Ga5AsSb4 (100) surface in Imm2, No. 44, 4.3-Å-thick slab by PBE → IP 4.90 eV
Cu3Bi2 in P-3m1, No. 164 by WC (remark: doubtful) → density of states within about 0.2 eV of the Fermi energy 0.391 states/eV per atom
NbAlN2 in P-3m1, No. 164, neutral Nb-on-Al antisite defect (NbAl), 36-atom supercell, +2.4% in-plane biaxial strain, (0001)-oriented in the ordered crystal's frame by r2SCAN+D3(BJ)-ATM+SOC → density of states within about 0.4 eV of the Fermi energy 0.313 states/eV per atom
O1-NiO2 in P-3m1, No. 164, two-dimensional crystal, 1L by r²SCAN → theoretical band-gap energy 1.69 eV